Calculations on V2CuC (R-3m) with r2SCAN meta-GGA yield a resistivity ρ at 300 K of 43 μΩ-cm.
Calculations on hexagonal ScSb (P63/mmc) with r2SCAN meta-GGA yield a resistivity ρ at 300 K of 22 μΩ-cm.
With r2SCAN meta-GGA, we obtain for Ag (Fm-3m) a resistivity ρ at 300 K of 2 μΩ-cm. Measurements on it find a resistivity of 1.63 μΩ cm (bulk).
With DFT (PBEsol), we obtain for tetragonal Mo3B2 (P4/mbm) a resistivity ρ at 300 K of 20 μΩ-cm.
Calculations on tetragonal TaNbMo3 (I4mm) with DFT (PBEsol) yield a resistivity ρ at 300 K of 5 μΩ-cm.
Calculations on orthorhombic Pt2CdZn (Pmmm) (on the lattice of Pt2AgZn) with r2SCAN meta-GGA yield a resistivity ρ at 300 K of 3 μΩ-cm.
Calculations on Ta3VW4 (Cmmm) with DFT (PBEsol) yield a resistivity ρ at 300 K of 7 μΩ-cm.
With r2SCAN meta-GGA, we obtain for rhombohedral Y2Ir3Zn (R-3m) a resistivity ρ at 300 K of 58 μΩ-cm.
With DFT (PBEsol), we obtain for rhombohedral CuGaTe2 (R-3m) a resistivity ρ at 300 K of 26 μΩ-cm.
With DFT (PBEsol), we obtain for AuAgSn (P4/nmm) a resistivity ρ at 300 K of 10 μΩ-cm.
Calculations on rhombohedral PdAl4Si (R-3m) with DFT (PBEsol) yield a resistivity ρ at 300 K of 15 μΩ-cm.
With r2SCAN meta-GGA, we obtain for hexagonal MoIr (P-6m2) a resistivity ρ at 300 K of 11 μΩ-cm.
With r2SCAN meta-GGA, we obtain for Y2Ni3P4 (P-4m2) a resistivity ρ at 300 K of 32 μΩ-cm.
With DFT (PBEsol), we obtain for tetragonal Hf2Sb (I4/mmm) a resistivity ρ at 300 K of 36 μΩ-cm.
Calculations on trigonal PtPdTe4 (P-3m1) with r2SCAN meta-GGA yield a resistivity ρ at 300 K of 28 μΩ-cm.
Calculations on YPd6Ga (P4/mmm) with DFT (PBEsol) yield a resistivity ρ at 300 K of 26 μΩ-cm.
Calculations on monoclinic TaTi2Mo3Al2 (C2) with r2SCAN meta-GGA (remark: doubtful) yield a resistivity ρ at 300 K of 159 μΩ-cm.
Calculations on Y3CuAl5 (P-62m) with DFT (PBEsol) yield a resistivity ρ at 300 K of 38 μΩ-cm.
Calculations on Hf2V2W3 (R-3m) (on the lattice of Ti2V2W3) with DFT (PBEsol) yield a resistivity ρ at 300 K of 26 μΩ-cm.
With DFT (PBEsol), we obtain for TiNi6In (P4/mmm) a resistivity ρ at 300 K of 17 μΩ-cm.
With r2SCAN meta-GGA, we obtain for tetragonal TiTaNbAl5 (P4/mmm) a resistivity ρ at 300 K of 17 μΩ-cm.
Calculations on hexagonal ScTiRu (P-62m) with DFT (PBEsol) (remark: doubtful) yield a resistivity ρ at 300 K of 204 μΩ-cm.
With r2SCAN meta-GGA, we obtain for tetragonal MgTiCuPt (I-4m2) (on the lattice of MgTiIrPt) a resistivity ρ at 300 K of 32 μΩ-cm.
With DFT (PBEsol), we obtain for Y3AuAg2 (P-3m1) a resistivity ρ at 300 K of 25 μΩ-cm.